According to r2SCAN on r2SCAN+rVV10 geometries, one NH3 molecule in amorphous SiOₓ with x = 1.5 (modelled as Si44O66) (at one cell's bottleneck, in a ring of 7 Si and 5 O atoms, centred 1.57 Å from the nearest atom of the undisturbed glass, closest contact H to O 1.80 Å) (remark: not checked against measurements; the glass is a bond-switching model; for the intact gas, which may also react with the glass; a lower path may be missing) has a permeation activation energy E<sub>P</sub> (maximum along the most favorable pathway through the glass, measured from the free gas) of 1.11 eV and a migration barrier from the lowest-energy site to the highest saddle point on the most favorable path through the glass of 1.53 eV.
At the rev-vdW-DF2 on r2SCAN+rVV10 geometries level, one N2 molecule in amorphous Hf2Si2O5N2 (at one cell's bottleneck, in a ring of 3 Hf, 1 Si, 3 N and 1 O atoms, centred 2.15 Å from the nearest atom of the undisturbed glass, closest contact N to N 2.34 Å) (remark: not checked against measurements; a learned potential made the glass; for the intact gas, which may also react with the glass; the gas is partly an ion, which semilocal DFT favours) shows a permeation activation energy E<sub>P</sub> (maximum along the most favorable pathway through the glass, measured from the free gas) of 2.61 eV and a migration barrier from the lowest-energy site to the highest saddle point on the most favorable path through the glass of 2.44 eV.
According to r2SCAN+rVV10, one triplet O2 molecule in Ga<sub>2</sub>O<sub>3</sub> glass (at one cell's bottleneck, centred 1.44 Å from the nearest atom of the undisturbed glass, closest contact O to Ga 2.16 Å) (remark: not checked against measurements; a learned potential made the glass; bonds of the glass change; the search can miss sites where the gas takes an electron or reacts; the gas only turns or shifts at the saddle; the gas is partly an ion, which semilocal DFT favours; some of the gas's spin passes to the glass; the barrier is only a lower bound for its path; a lower path may be missing) has a permeation activation energy E<sub>P</sub> (maximum along the most favorable pathway through the glass, measured from the free gas) of 3.49 eV, a migration barrier from the lowest-energy site to the highest saddle point on the most favorable path through the glass of 3.55 eV and a ΔZPE (permeation barrier) of 0.05 eV.
According to r2SCAN on r2SCAN+rVV10 geometries, one He atom in borosilicate glass with four B to 15 Si (modelled as Si30B8O72) (at one cell's bottleneck, in a ring of 8 Si, 3 B and 11 O atoms, centred 1.99 Å from the nearest atom of the undisturbed glass, closest contact He to O 2.34 Å) (remark: not checked against measurements; the glass is a bond-switching model) has a permeation activation energy E<sub>P</sub> (maximum along the most favorable pathway through the glass, measured from the free gas) of 0.25 eV and a migration barrier from the lowest-energy site to the highest saddle point on the most favorable path through the glass of 0.26 eV.
At the rev-vdW-DF2 on r2SCAN+rVV10 geometries level, one HF molecule in GeS<sub>2</sub> glass (at one cell's bottleneck, centred 2.38 Å from the nearest atom of the undisturbed glass, closest contact H to S 2.01 Å) (remark: not checked against measurements; a learned potential made the glass) shows a permeation activation energy E<sub>P</sub> (maximum along the most favorable pathway through the glass, measured from the free gas) of -0.01 eV and a migration barrier from the lowest-energy site to the highest saddle point on the most favorable path through the glass of 0.43 eV.
At the PBE0-D3(BJ) on r2SCAN+rVV10 geometries level, one He atom in TiSi<sub>2</sub>O<sub>6</sub> glass (at one cell's bottleneck, in a ring of 3 Ti, 3 Si and 6 O atoms, centred 2.24 Å from the nearest atom of the undisturbed glass, closest contact He to O 2.38 Å) (remark: not checked against measurements; a learned potential made the glass) shows a permeation activation energy E<sub>P</sub> (maximum along the most favorable pathway through the glass, measured from the free gas) of 0.26 eV and a migration barrier from the lowest-energy site to the highest saddle point on the most favorable path through the glass of 0.33 eV.
According to r2SCAN+rVV10, one H2O molecule in CaMgSi<sub>2</sub>O<sub>6</sub> glass (at one cell's bottleneck, in a ring of 4 Ca, 1 Si and 5 O atoms, centred 1.83 Å from the nearest atom of the undisturbed glass, closest contact H to O 1.47 Å) (remark: not checked against measurements; a learned potential made the glass; bonds of the glass change; for the intact gas, which may also react with the glass) has a permeation activation energy E<sub>P</sub> (maximum along the most favorable pathway through the glass, measured from the free gas) of 0.28 eV, a migration barrier from the lowest-energy site to the highest saddle point on the most favorable path through the glass of 1.34 eV and a ΔZPE (permeation barrier) of 0.12 eV.
According to PBE0-D3(BJ) on r2SCAN+rVV10 geometries, one H2 molecule in GeSe glass (at one cell's bottleneck, in a ring of 11 Ge and 5 Se atoms, centred 2.08 Å from the nearest atom of the undisturbed glass, closest contact H to Se 2.41 Å) (remark: not checked against measurements; a learned potential made the glass) has a permeation activation energy E<sub>P</sub> (maximum along the most favorable pathway through the glass, measured from the free gas) of 0.65 eV and a migration barrier from the lowest-energy site to the highest saddle point on the most favorable path through the glass of 0.71 eV.
At the PBE0-D3(BJ) on r2SCAN+rVV10 geometries level, one triplet O2 molecule in ZrO<sub>2</sub> glass (remark: not checked against measurements; a learned potential made the glass; the search can miss sites where the gas takes an electron or reacts; for the intact gas, which may also react with the glass; in some cells the gas reacts beyond the saddle, or a lower path may be missing, or the gas is partly an ion, which semilocal DFT favours, or some of the gas's spin passes to the glass, or a structure isn't fully relaxed, or the top is approximate, as no saddle converged, or one of the path's saddles is unconfirmed, so the barrier may be too low) shows a median of E<sub>TS</sub> − E<sub>gas</sub> for permeation over 5 cells (TS: highest point of the easiest path through the glass, gas: free-gas reference state) of 4.43 eV and a median E<sub>a</sub> for diffusion (highest transition state on the easiest route through the glass vs. the most stable site, n = 5 cells) of 3.32 eV.
According to r2SCAN on r2SCAN+rVV10 geometries, one NH3 molecule in hydrogenated a-SiCN containing 21 atom % H (Si<sub>46</sub>N<sub>32</sub>C<sub>26</sub>H<sub>28</sub> supercell) (at one cell's bottleneck, in a ring of 10 Si, 6 C and 4 N atoms, centred 1.79 Å from the nearest atom of the undisturbed glass, closest contact H to N 1.85 Å) (remark: not checked against measurements; the glass is a bond-switching model; for the intact gas, which may also react with the glass) has a permeation activation energy E<sub>P</sub> (maximum along the most favorable pathway through the glass, measured from the free gas) of 0.67 eV.
According to rev-vdW-DF2 on r2SCAN+rVV10 geometries, one HF molecule in GeO<sub>2</sub> glass (at one cell's bottleneck, in a ring of 9 Ge and 9 O atoms, centred 2.43 Å from the nearest atom of the undisturbed glass, closest contact H to O 1.75 Å) (remark: not checked against measurements; a learned potential made the glass) has a permeation activation energy E<sub>P</sub> (maximum along the most favorable pathway through the glass, measured from the free gas) of -0.02 eV and a migration barrier from the lowest-energy site to the highest saddle point on the most favorable path through the glass of 0.48 eV.
At the rev-vdW-DF2 on r2SCAN+rVV10 geometries level, one Kr atom in amorphous ZrSiO4 (at one cell's bottleneck, in a ring of 3 Zr, 2 Si and 5 O atoms, centred 2.14 Å from the nearest atom of the undisturbed glass, closest contact Kr to O 2.56 Å) (remark: not checked against measurements; a learned potential made the glass; bonds of the glass change) shows a permeation activation energy E<sub>P</sub> (maximum along the most favorable pathway through the glass, measured from the free gas) of 3.26 eV and a migration barrier from the lowest-energy site to the highest saddle point on the most favorable path through the glass of 2.56 eV.
According to PBE0-D3(BJ) on r2SCAN+rVV10 geometries, one H2 molecule in amorphous Y2Si2O7 (at one cell's bottleneck, in a ring of 3 Y, 2 Si and 5 O atoms, centred 1.8 Å from the nearest atom of the undisturbed glass, closest contact H to O 1.93 Å) (remark: not checked against measurements; a learned potential made the glass; bonds of the glass change) has a permeation activation energy E<sub>P</sub> (maximum along the most favorable pathway through the glass, measured from the free gas) of 1.31 eV and a migration barrier from the lowest-energy site to the highest saddle point on the most favorable path through the glass of 1.43 eV.
According to r2SCAN+rVV10, one NO molecule in amorphous SiO2 with one OH group to six Si (modelled as Si36O75H6) (at one cell's bottleneck, in a ring of 6 Si and 6 O atoms, centred 1.96 Å from the nearest atom of the undisturbed glass, closest contact N to O 2.40 Å) (remark: not checked against measurements; the glass is a bond-switching model; the search can miss sites where the gas takes an electron or reacts) has a permeation activation energy E<sub>P</sub> (maximum along the most favorable pathway through the glass, measured from the free gas) of 0.99 eV, a migration barrier from the lowest-energy site to the highest saddle point on the most favorable path through the glass of 1.33 eV and a ΔZPE (permeation barrier) of 0.06 eV.
At the PBE0-D3(BJ) on r2SCAN+rVV10 geometries level, one NO molecule in non-crystalline SiO<sub>2</sub> of normal mass density from a bond-switching simulation (remark: not checked against measurements; the glass is a bond-switching model; the search can miss sites where the gas takes an electron or reacts; in some cells one of the path's saddles is unconfirmed, so the barrier may be too low) shows a median of E<sub>TS</sub> − E<sub>gas</sub> for permeation over 5 cells (TS: highest point of the easiest path through the glass, gas: free-gas reference state) of 0.57 eV and a median E<sub>a</sub> for diffusion (highest transition state on the easiest route through the glass vs. the most stable site, n = 5 cells) of 0.82 eV.
According to rev-vdW-DF2 on r2SCAN+rVV10 geometries, one triplet O2 molecule in Y<sub>2</sub>O<sub>3</sub> glass (at one cell's bottleneck, centred 1.78 Å from the nearest atom of the undisturbed glass, closest contact O to O 2.12 Å) (remark: not checked against measurements; a learned potential made the glass; bonds of the glass change; the search can miss sites where the gas takes an electron or reacts; for the intact gas, which may also react with the glass; the gas reacts beyond the saddle; the gas is partly an ion, which semilocal DFT favours; some of the gas's spin passes to the glass; a lower path may be missing; the top is approximate, as no saddle converged) has a permeation activation energy E<sub>P</sub> (maximum along the most favorable pathway through the glass, measured from the free gas) of 2.79 eV.
According to rev-vdW-DF2 on r2SCAN+rVV10 geometries, one Kr atom in amorphous Ta2O5 (at one cell's bottleneck, in a ring of 6 Ta and 6 O atoms, centred 1.97 Å from the nearest atom of the undisturbed glass, closest contact Kr to O 2.75 Å) (remark: not checked against measurements; a learned potential made the glass; bonds of the glass change) has a permeation activation energy E<sub>P</sub> (maximum along the most favorable pathway through the glass, measured from the free gas) of 2.20 eV and a migration barrier from the lowest-energy site to the highest saddle point on the most favorable path through the glass of 1.93 eV.
According to r2SCAN on r2SCAN+rVV10 geometries, one Kr atom in amorphous Al2SiO5 (at one cell's bottleneck, in a ring of 3 Al, 3 Si and 6 O atoms, centred 2.19 Å from the nearest atom of the undisturbed glass, closest contact Kr to O 2.56 Å) (remark: not checked against measurements; a learned potential made the glass; bonds of the glass change) has a permeation activation energy E<sub>P</sub> (maximum along the most favorable pathway through the glass, measured from the free gas) of 3.91 eV.
At the PBE0-D3(BJ) on r2SCAN+rVV10 geometries level, one Ar atom in Si-rich hydrogenated amorphous silicon nitride (a-SiN:H, 13 at.% H, Si<sub>52</sub>N<sub>56</sub>H<sub>16</sub> supercell) (at one cell's bottleneck, in a ring of 6 Si and 5 N atoms, centred 0.92 Å from the nearest atom of the undisturbed glass, closest contact Ar to N 2.52 Å) (remark: not checked against measurements; the glass is a bond-switching model; bonds of the glass change) shows a permeation activation energy E<sub>P</sub> (maximum along the most favorable pathway through the glass, measured from the free gas) of 5.53 eV and a migration barrier from the lowest-energy site to the highest saddle point on the most favorable path through the glass of 5.42 eV.
According to PBE0-D3(BJ) on r2SCAN+rVV10 geometries, one H2O molecule in SnO<sub>2</sub> glass (remark: not checked against measurements; a learned potential made the glass; for the intact gas, which may also react with the glass; may be too low, as a cell with no path isn't counted; in some cells the barrier is only a lower bound for its path) has a barrier to permeation (highest point of the easiest path through the glass, relative to the free gas, median from one cell) of 2.73 eV and a barrier to diffusion (highest point of the easiest path through the glass, relative to the lowest site, median from one cell) of 3.33 eV.
At the rev-vdW-DF2 on r2SCAN+rVV10 geometries level, one CO molecule in hydrogenated a-SiC containing 42 atom % H (Si<sub>40</sub>C<sub>44</sub>H<sub>60</sub> supercell) (at one cell's bottleneck, in a ring of 9 Si and 9 C atoms, centred 1.61 Å from the nearest atom of the undisturbed glass, closest contact C to H 1.85 Å) (remark: not checked against measurements; the glass is a bond-switching model; for the intact gas, which may also react with the glass) shows a permeation activation energy E<sub>P</sub> (maximum along the most favorable pathway through the glass, measured from the free gas) of 1.78 eV and a migration barrier from the lowest-energy site to the highest saddle point on the most favorable path through the glass of 2.14 eV.
At the PBE0-D3(BJ) on r2SCAN+rVV10 geometries level, one NH3 molecule in As<sub>2</sub>Se<sub>3</sub> glass (at one cell's bottleneck, centred 2.41 Å from the nearest atom of the undisturbed glass, closest contact H to Se 2.35 Å) (remark: not checked against measurements; a learned potential made the glass; a lower path may be missing) shows a permeation activation energy E<sub>P</sub> (maximum along the most favorable pathway through the glass, measured from the free gas) of 0.27 eV and a migration barrier from the lowest-energy site to the highest saddle point on the most favorable path through the glass of 0.83 eV.
According to PBE0-D3(BJ) on r2SCAN+rVV10 geometries, one NO molecule in a-SiBCN (8 at.% H, Si<sub>28</sub>B<sub>24</sub>N<sub>54</sub>C<sub>8</sub>H<sub>10</sub> supercell) (at one cell's bottleneck, in a ring of 5 Si, 2 B and 7 N atoms, centred 1.27 Å from the nearest atom of the undisturbed glass, closest contact N to H 2.08 Å) (remark: not checked against measurements; the glass is a bond-switching model; the search can miss sites where the gas takes an electron or reacts; for the intact gas, which may also react with the glass) has a permeation activation energy E<sub>P</sub> (maximum along the most favorable pathway through the glass, measured from the free gas) of 0.93 eV.
According to r2SCAN+rVV10, one H2O molecule in Si<sub>2</sub>N<sub>2</sub>O glass (at one cell's bottleneck, in a ring of 6 Si, 4 N and 2 O atoms, centred 1.89 Å from the nearest atom of the undisturbed glass, closest contact H to O 1.29 Å) (remark: not checked against measurements; a learned potential made the glass; for the intact gas, which may also react with the glass) has a permeation activation energy E<sub>P</sub> (maximum along the most favorable pathway through the glass, measured from the free gas) of 2.77 eV, a migration barrier from the lowest-energy site to the highest saddle point on the most favorable path through the glass of 3.53 eV and a ΔZPE (permeation barrier) of 0.11 eV.
According to r2SCAN on r2SCAN+rVV10 geometries, one CH4 molecule in GeSe<sub>2</sub> glass (at one cell's bottleneck, centred 2.25 Å from the nearest atom of the undisturbed glass, closest contact H to Se 2.77 Å) (remark: not checked against measurements; a learned potential made the glass) has a permeation activation energy E<sub>P</sub> (maximum along the most favorable pathway through the glass, measured from the free gas) of 0.97 eV and a migration barrier from the lowest-energy site to the highest saddle point on the most favorable path through the glass of 1.03 eV.
According to r2SCAN+rVV10, one Ar atom in amorphous InGaZnO4 (at one cell's bottleneck, centred 1.95 Å from the nearest atom of the undisturbed glass, closest contact Ar to O 2.51 Å) (remark: not checked against measurements; a learned potential made the glass; bonds of the glass change; the gas only turns or shifts at the saddle; the barrier is only a lower bound for its path; a lower path may be missing; the top is approximate, as no saddle converged) has a permeation activation energy E<sub>P</sub> (maximum along the most favorable pathway through the glass, measured from the free gas) of 3.67 eV, a migration barrier from the lowest-energy site to the highest saddle point on the most favorable path through the glass of 2.34 eV and a ΔZPE (permeation barrier) of 0.04 eV.